Compound & System & Functional & Remark & E$_{TS}$ relative to the separated reactants [eV] \\
\hline
0.50 ML O/W(110) in the (2×1) phase (3-fold hollow sites) & reaction Ru(tmm)(CO)3 → Ru(tmm)(CO)2* + CO* (Ru(tmm)(CO)3 = tricarbonyl(trimethylenemethane)ruthenium), slab cell with a surface area of 1.13 nm² & optB88-vdW//r2SCAN+rVV10 & r2SCAN+rVV10 missed its lab check on barriers; a lower path may exist; the saddle may be that of another motion & -0.60 \\